| Crystal | Space group | Functional | Formation enthalpy [eV per atom] |
|---|---|---|---|
| calcium hydride fluoride (CaHF) | P4/nmm | RPA@r²SCAN | -2.40 |